DFT results

Crystal; Symmetry; Case; Method; Remark; Result
Cr3FeCo8; Cm; -; HSE06 hybrid DFT; doubtful: the cells may be in different spin or electronic states, so their differences needn't come from the stated change; density of states within about 0.4 eV of the Fermi level 0.687 states/eV per atom
NiSeS (001) surface; P2_13; 11.3 Å film; HISS; doubtful; calculated smallest direct gap 0.434 eV
La6ZnGa5 (001) surface; Immm; 7.9 Å film; HSEsol; -; calculated band gap 0.00 eV
Mg4Pt2Ag; R-3m; neutral silver self-interstitial, 28-atom cell, from the pure elements; r2SCAN+SOC; doubtful: it includes the strain energy of another functional's geometry; formation energy -0.03 eV
Hf2Ni3CuAl2; P3m1; neutral aluminum vacancy (next to 6 Ni), 32-atom cell; HLE17; -; density of states within about 0.4 eV of the Fermi level 0.665 states/eV per atom
HfFe4Pd; F-43m; -; v2-sregTM; -; "density of states within about 0.4 eV of the Fermi level 0.885 states/eV per atom; spin polarisation near the Fermi level -32.52 %; largest spin moment on one atom 2.252 μB"
Pt8In; I4/mmm; -; r2SCAN meta-GGA; -; bulk modulus 248 GPa
W4S7Te; Pm; -; GFN1-xTB (tight binding); -; "calculated widest gap near the Fermi level 1.399 eV; calculated gap between filled and empty levels 1.399 eV"
HfTiS4; C2/m; 2D sheet, 2 layers; r2SCAN+rVV10; -; cleavage energy 0.33 J/m2
Be4Hg2Zn2Te5Se3; Cm; -; r2SCAN meta-GGA; -; volume 25.0 Å³/atom
Ba2SrS3; -; (100)-oriented film, about 11 Å thick ({110} on the underlying cubic axes), with Ra for the outermost Ba; mBEEF; -; calculated smallest direct gap 2.281 eV
AuCuSn2; P1; -; vdW-DF2; -; density of states within about 0.4 eV of the Fermi level 0.369 states/eV per atom